Compound & System & Theory & Remark & Mean distance from Si to 4 N neighbours (for the defect's Si) [Å] & Mean distance from Al to 4 N neighbours (for the defect's Al) [Å] & Net spin moment [μB] \\
\hline
wurtzite GaN & Al-Si pair (Al_Ga–Si_Ga), q = +1, point group Cs & DFT (r2SCAN) & further local modes may be missing & 1.783 & 1.903 & 0 \\